CH₂FCH₂ → C₂H₄ + F (gas phase), parent molecule: 2-fluoroethyl radical by PBE0-D3(BJ)//ωB97X-D3(BJ) (remark: not checked against measurements) => bond cleavage energy at 0 K 2.15 eV
gas-phase dissociation SnHMe2 → SnMe2 + H by CCSD(T)//ωB97X-D3(BJ) (remark: not checked against measurements) => bond cleavage energy at 0 K 1.92 eV